According to CCSD(T)//ωB97X-D3(BJ), gaseous P2 (name: diphosphorus) (remark: not checked against measurements) has an adiabatic ionization energy of 10.47 eV, a vertical electron affinity of 0.34 eV, an adiabatic electron affinity of 0.56 eV and an anion vertical detachment energy of 0.56 eV. According to scalar-relativistic CCSD(T), an isolated pair of neutral O and Mo atoms (lowest electronic state found, relative to the separate atoms) (remark: not checked against measurements) has an interaction energy (0.7 Å apart) of 213.7 eV, an interaction energy (0.8 Å apart) of 117.4 eV, an interaction energy (0.9 Å apart) of 64.26 eV, an interaction energy (1 Å apart) of 34.56 eV, an interaction energy (1.1 Å apart) of 17.40 eV and an interaction energy (1.2 Å apart) of 7.183 eV. According to LAK on r2SCAN geometries, a Ga atom (bonded to 5 O; 2.27 Å from the defect) at interstitial H (charge -1; as a hydroxyl; nearest metals Ga at 2.3 Å, Ga at 2.4 Å, In at 2.6 Å, Ga at 2.8 Å and Ga at 3.0 Å) in non-crystalline In-Ga oxide of metal composition In:Ga = 1:5 (remark: such values missed their lab check; a learned potential made the glass; metals trap two of the electrons, and in HSE06 such forms are almost never as stable as charge +1) has a quadrupole coupling C_Q of ⁷¹Ga of -30.6 MHz. According to hybrid DFT (HSE06), the O vacancy (V(O)) in rutile titanium(IV) oxide (P4_2/mnm, no. 136) (charge +1, spin 1/2, about Cs symmetry, nucleus: O with 3 Ti at 1.75 to 2.03 Å, 2.03 Å from the atom with the most spin) (remark: the defect's images may have set the spin's place; its structure isn't quite that of the measured centre) has a principal ¹⁷O hyperfine value (smallest in size) of 1.33 MHz, a principal ¹⁷O hyperfine value (middle in size) of 7.34 MHz, a principal ¹⁷O hyperfine value (largest in size) of 9.80 MHz and a core-polarization part of the isotropic ¹⁷O hyperfine coupling of -1.36 MHz. According to DFT (r2SCAN), polar orthorhombic (Pca21) Hf0.5Zr0.5O2 with Ca on 9.38% of the cation sites and compensating vacancies on 4.69% of the O sites (stress-free, one quasi-random Zr15Hf14Ca3O61 cell, uniform polarization reversal with the polar and spacer layers swapping roles) (remark: not checked against measurements; a more distorted form of the stress-free polar phase is lower; includes an atom's hop to another site) has an energy of the reversed state relative to the start, with the dopants left in place of -3.3 meV per formula unit and a spontaneous polarization (half the charge switched along c) of 36.2 μC/cm². According to DFT (r2SCAN), the O–P complex (O(i)–P(Si)) in β-trisilicon tetranitride (lowest-energy structure taken separately for each charge) (remark: not checked against measurements) has a relaxation volume (charge -1, Fermi level at the valence band top) of 2.3 Å³, a relaxation volume (charge -1, Fermi level at the conduction band bottom) of 0.0 Å³, a slope of the formation energy with tensile biaxial strain in the (001) plane (charge -1, Fermi level at the valence band top) of -179 meV/%, a slope of the formation energy with tensile strain under uniaxial stress along [100] (charge -1, Fermi level at the valence band top, minimum over orientations) of -69 meV/% and a slope of the formation energy with tensile strain under uniaxial stress along [100] (charge -1, Fermi level at the valence band top, maximum over orientations) of -27 meV/%. According to r2SCAN+rVV10, wurtzite AlN with Mg on 16.7% of the cation sites and Ta on 8.33% of the cation sites ((0001) film at -2% biaxial strain, one quasi-random Al36Mg8Ta4N48 cell, uniform polarization reversal through the layered hexagonal structure) has a mean travel of the anions relative to the cations of 1.247 Å and an effective charge of an anion over its travel of -2.95 e. At the r2SCAN+rVV10 on rev-vdW-DF2 geometries level, an ordered monolayer of the carboxylic acid C9H18O2 (R-COOH → RCOO* + ½ H2, R = octyl) on bare Cu(111) (3.64 molecules per nm², 1 per cell) (remark: not checked against measurements) shows a reaction energy per molecule (from the uncoated surface and the gas, negative if favourable) of -1.41 eV and a work function of the uncoated surface of 4.95 eV. At the DFT-PBEsol level, Y-substituted wurtzite AlN (33.3% cation-site substitution) (cell and ions relaxed to zero stress, single Al32Y16N48 SQS cell) shows a static permittivity perpendicular to c (at fixed strain) of 10.90 and a static permittivity along c (at fixed strain) of 14.58. At the ωB97M-V without VV10//ωB97X-D3(BJ) level, gaseous Ru(CO)3 (name: tricarbonylruthenium) (remark: not checked against measurements) shows a mean static electronic polarizability of 12.8 Å³. According to DFT (r2SCAN), an O atom (bonded to 2 In and 1 Ga; 3.02 Å from the defect) at an O vacancy holding one H (charge -1; as H on metal; the missing O was bonded to 2 Ga and 1 Zn; nearest metals Ga at 1.6 Å, Zn at 1.6 Å, Ga at 1.9 Å, Zn at 3.6 Å and Ga at 3.8 Å) in amorphous InGaZnO4 (remark: such values missed their lab check; a learned potential made the glass; metals trap two of the electrons, and in HSE06 such forms are almost never as stable as charge +1; includes a lasting rearrangement of the glass) has a quadrupole coupling C_Q of ¹⁷O of 4.27 MHz and a field-gradient asymmetry η of 0.72. At the r2SCAN-D4//ωB97X-D3(BJ) level, the gas-phase dissociative ionization e⁻ + AlMe2(tBu) → AlMe(tBu) + CH3⁺ + 2 e⁻ (remark: not checked against measurements) shows a thermochemical threshold energy at 0 K of 13.38 eV. At the harmonic transition-state theory on RPBE//rev-vdW-DF2 level, the reaction Al(Cp)* → Al* + (Cp)* on Al-terminated θ-CuAl2(001) precovered with 10.9 Al per nm² (periodic surface cell of 1.46 square nanometres) shows a log10 of the reaction probability per collision from the gas (300 °C) of -1.8. At the ωB97M-V//r2SCAN+rVV10 level, the reaction GaI* + F* + SiI4(g) → GaI2* + SiFI3(g) at a top Ga atom (originally bonded to 3 F and 2 O) on fluorinated β-Ga2O3(010), with 11.6 F per nm² (1.37 nm² cell) (remark: not checked against measurements; a state may be metastable; the surface is metastable, as it has a lower form) shows a reaction energy of the ligand's uptake of -0.18 eV. According to HSE06 + Boltzmann transport with a constant relaxation time, Zr3Cu4Si4 (Immm) (r2SCAN structure, axes a < b < c) (remark: the same calculation in r2SCAN missed its lab check on Hall coefficients for a constant mean free path) has an ordinary weak-field Hall coefficient at 295 K (negative if electron-like) (field along a) of -0.161 ×10⁻¹⁰ m³/C, an ordinary weak-field Hall coefficient at 295 K (negative if electron-like) (field along b) of 4.28 ×10⁻¹⁰ m³/C, an ordinary weak-field Hall coefficient at 295 K (negative if electron-like) (field along c) of 8.89 ×10⁻¹⁰ m³/C and an ordinary weak-field Hall coefficient at 295 K (negative if electron-like) (averaged over directions) of 4.34 ×10⁻¹⁰ m³/C. According to B2GP-PLYP-D3(BJ)//ωB97X-D3(BJ), the gas-phase dissociative ionization e⁻ + SnClI2 → SnI2 + Cl⁺ + 2 e⁻ (remark: not checked against measurements) has a thermochemical threshold energy at 0 K of 14.90 eV.